Calculations on Cd$_{2}$Cl$_{3}$ [C2/m] with PBEsol, on the structure from r2SCAN+rVV10 yield a clamped-ion dielectric permittivity within GGA-PBEsol of 3.98.